Formula & Space group & Case & Method & Remark & Result \\
\hline
Fe2 Si1 Ti1 & Fm$\bar{3}$m & (331) slab, spin-restricted & r²SCAN & - & surface energy 3.34 J/m2 \\
Au2 Ca3 Ge3 & Cmcm & (041) slab & r²SCAN & perhaps lowered by a distortion & surface energy 0.84 J/m2 \\
Ta4GaSi & P4/mcc & - & r²SCAN & - & mean ε2 of the transitions between bands from 800 to 2500 nm 27.5; mean absorption of a small sphere in water from 700 to 1350 nm 4.8 μm² per μm³; mean absorption of a small sphere in water from 400 to 700 nm 11.7 μm² per μm³ \\
Mn2 Nb2 O9 Zn2 & P$\bar{3}$c1 & - & Boltzmann equation in the hybrid HSE06 & - & share of the lattice thermal conductivity that is tunnelling between modes at 300 K by the Boltzmann equation in HSE06 35.97 %; mean width of the phonons, as a share of their frequency, at 300 K by the Boltzmann equation in HSE06 5.26 % \\